DFT results

r2SCAN meta-GGA run on rhombohedral CdPtS3 (cadmium platinum sulfide) in R-3 finished: incompressibility = 80 GPa
r²SCAN+rVV10 run on monoclinic Mg-Rh-Bi compound MgRhBi in P2_1/c finished: incompressibility = 88 GPa
r²SCAN+rVV10 run on orthorhombic KMgBr3 (potassium magnesium bromide) in Pnma finished: incompressibility = 30 GPa
r2SCAN meta-GGA run on orthorhombic RhGe (rhodium germanide) in Pnma finished: incompressibility = 170 GPa